DFT results

[MS0] Cu1 Ni1 Ru1 Ta1 in Pmmm, orthorhombic, ε_biax = -1.6% in the (001) plane: near-Fermi-level density of states (DOS, window half-width ≈ 0.2 eV) = 0.203 states/eV per atom, average band velocity magnitude at EF = 4.155 10⁵ m/s, strain energy per atom = 10.21 meV per atom, mean biaxial stress (tension positive) = -7.945 GPa
[SOGGA] Al1 Co1 Cu1 Hf1 in Pmm2, orthorhombic: near-Fermi-level density of states (DOS, window half-width ≈ 0.2 eV) = 0.680 states/eV per atom, average band velocity magnitude at EF = 3.598 10⁵ m/s
[WC] TaVCSi in P-3m1: near-Fermi-level density of states (DOS, window half-width ≈ 0.2 eV) = 0.442 states/eV per atom
[DFT-LDA] Ca2 Cu1 O3 in Immm, orthorhombic: near-Fermi-level density of states (DOS, window half-width ≈ 0.2 eV) = 0.112 states/eV per atom
[r2SCAN meta-GGA] Ti2GeN in R-3m: near-Fermi-level density of states (DOS, window half-width ≈ 0.2 eV) = 0.614 states/eV per atom, average band velocity magnitude at EF = 4.159 10⁵ m/s
[optB86b-vdW] S1 Ti2 in P6₃/mmc, hexagonal: near-Fermi-level density of states (DOS, window half-width ≈ 0.2 eV) = 0.705 states/eV per atom
[MS-B86bl] Ag1 Ba1 Pd2 Pt2 in Imm2, orthorhombic: near-Fermi-level density of states (DOS, window half-width ≈ 0.2 eV) = 0.558 states/eV per atom
[DFT-LDA] Zr2SSeTe2 in P3m1, -2% biaxial strain in the (0001) plane: near-Fermi-level density of states (DOS, window half-width ≈ 0.2 eV) = 0.298 states/eV per atom, strain energy per atom = 7.229 meV per atom, mean biaxial stress (tension positive) = -2.208 GPa
[r2SCAN meta-GGA] Mo1 Nb3 Ti4 in P4/mmm, tetragonal: near-Fermi-level density of states (DOS, window half-width ≈ 0.2 eV) = 1.722 states/eV per atom
[MS-PBEl] Ge1 Pd1 Pt1 in P4/nmm, tetragonal, at the lattice parameters of PdNiGe: near-Fermi-level density of states (DOS, window half-width ≈ 0.2 eV) = 0.138 states/eV per atom
[DFT (PBEsol)] B1 Ir1 in Pnma, orthorhombic: near-Fermi-level density of states (DOS, window half-width ≈ 0.2 eV) = 0.118 states/eV per atom, total energy with respect to the P4/nmm structure = -5.12 meV per atom
[r2SCAN+SOC] LuAl in Pm-3m, +1.6% uniaxial strain along [001], other dimensions held: near-Fermi-level density of states (DOS, window half-width ≈ 0.2 eV) = 0.380 states/eV per atom, average band velocity magnitude at EF = 6.874 10⁵ m/s, strain energy per atom = 1.402 meV per atom, stress along the uniaxial loading direction (positive for tension) = 1.316 GPa
[AM05] Co2 Ni1 Ti1 in P4/mmm, tetragonal: near-Fermi-level density of states (DOS, window half-width ≈ 0.2 eV) = 1.012 states/eV per atom, average band velocity magnitude at EF = 2.284 10⁵ m/s, spin polarization near the Fermi level = -42.89 %, largest single-site spin moment (m_max) = 0.820 μB
[PBEsol+SOC] Nb1 Ru3 Ta1 W1 in P4mm, tetragonal: near-Fermi-level density of states (DOS, window half-width ≈ 0.2 eV) = 0.870 states/eV per atom
[WC] Pt1 Ta1 in P4/nmm, tetragonal, biaxially strained by +3% in the (100) plane, cell otherwise fixed: near-Fermi-level density of states (DOS, window half-width ≈ 0.2 eV) = 0.486 states/eV per atom, average band velocity magnitude at EF = 5.482 10⁵ m/s
[WC] Ag1 Au1 Ti1 in I4mm, tetragonal: near-Fermi-level density of states (DOS, window half-width ≈ 0.2 eV) = 0.589 states/eV per atom, average band velocity magnitude at EF = 2.404 10⁵ m/s, spin polarization near the Fermi level = 36.02 %, largest single-site spin moment (m_max) = 0.349 μB
[DFT-LDA] Mg1 Ru1 Sc2 in P4/mmm, tetragonal: near-Fermi-level density of states (DOS, window half-width ≈ 0.2 eV) = 0.569 states/eV per atom, average band velocity magnitude at EF = 3.309 10⁵ m/s
[r2SCAN meta-GGA] Sc1 Zr5 in P6̄2m, hexagonal: near-Fermi-level density of states (DOS, window half-width ≈ 0.2 eV) = 0.681 states/eV per atom
[r2SCAN meta-GGA] Co1 Ge1 W1 in P6₃mc, hexagonal, at the lattice parameters of NbCoGe: near-Fermi-level density of states (DOS, window half-width ≈ 0.2 eV) = 0.682 states/eV per atom, direction-averaged Drude plasma frequency = 2.882 eV, Drude ħω_p (ab-plane component) = 1.829 eV, c-axis Drude plasma frequency = 4.270 eV, orientationally averaged ρλ figure of merit = 16.15 10⁻¹⁶ Ω m², basal-plane ρλ = 29.54 10⁻¹⁶ Ω m²
[SCAN+rVV10] Co1 Cu1 P1 in F4̄3m, cubic (remark: doubtful: a missing or small moment may come from starting with too little spin, or none): near-Fermi-level density of states (DOS, window half-width ≈ 0.2 eV) = 0.760 states/eV per atom, average band velocity magnitude at EF = 4.718 10⁵ m/s
[MS1] Pt1 Rh1 Sc1 Zn1 in F4̄3m, cubic: near-Fermi-level density of states (DOS, window half-width ≈ 0.2 eV) = 0.390 states/eV per atom, average band velocity magnitude at EF = 3.959 10⁵ m/s
[HISS] Mn1 Ta1 V2 in Immm, orthorhombic: near-Fermi-level density of states (DOS, window half-width ≈ 0.2 eV) = 0.405 states/eV per atom, average band velocity magnitude at EF = 5.713 10⁵ m/s
[r2SCAN meta-GGA] Ba1 Rh2 Sb2 in I4/mmm, tetragonal: near-Fermi-level density of states (DOS, window half-width ≈ 0.2 eV) = 0.778 states/eV per atom
[revTPSS] Ge1 Mg2 in P6̄2m, hexagonal: near-Fermi-level density of states (DOS, window half-width ≈ 0.2 eV) = 0.224 states/eV per atom
[r2SCAN meta-GGA] B1 Lu1 Pt3 in P4mm, tetragonal: near-Fermi-level density of states (DOS, window half-width ≈ 0.2 eV) = 0.176 states/eV per atom, direction-averaged Drude plasma frequency = 4.568 eV, Drude ħω_p (ab-plane component) = 4.439 eV, c-axis Drude plasma frequency = 4.816 eV, orientationally averaged ρλ figure of merit = 21.26 10⁻¹⁶ Ω m², basal-plane ρλ = 22.90 10⁻¹⁶ Ω m²
[r2SCAN+rVV10] Mn1 Rh4 Ta3 in I4/mmm, tetragonal: near-Fermi-level density of states (DOS, window half-width ≈ 0.2 eV) = 0.689 states/eV per atom, spin polarization near the Fermi level = -9.85 %, largest single-site spin moment (m_max) = 3.707 μB
[r2SCAN meta-GGA] TiCu2Al in Fm-3m: near-Fermi-level density of states (DOS, window half-width ≈ 0.2 eV) = 0.394 states/eV per atom, average band velocity magnitude at EF = 5.388 10⁵ m/s
[DFT (PBEsol)] LaNi3Cu2 in P6/mmm, -1.2% biaxial strain in the (0001) plane: near-Fermi-level density of states (DOS, window half-width ≈ 0.2 eV) = 0.578 states/eV per atom, strain energy per atom = 3.569 meV per atom, mean biaxial stress (tension positive) = -3.381 GPa
[DFT (PBEsol)] V3 Zn1 in P4/mmm, tetragonal: near-Fermi-level density of states (DOS, window half-width ≈ 0.2 eV) = 0.936 states/eV per atom, average band velocity magnitude at EF = 2.663 10⁵ m/s, GH = 56.81 GPa, Young's modulus (Voigt–Reuss–Hill average) = 153.6 GPa, C11 = 256.6 GPa, C12 = 146.6 GPa
[SCAN] Cu1 In1 Pd2 in P4/mmm, tetragonal: near-Fermi-level density of states (DOS, window half-width ≈ 0.2 eV) = 0.215 states/eV per atom, average band velocity magnitude at EF = 6.701 10⁵ m/s
[TM] Ca6PtAg in Amm2, +0.75% uniaxial strain along [010]: near-Fermi-level density of states (DOS, window half-width ≈ 0.2 eV) = 0.760 states/eV per atom
[HSE06 hybrid DFT] In2Te in C2/m (remark: doubtful): near-Fermi-level density of states (DOS, window half-width ≈ 0.2 eV) = 0.285 states/eV per atom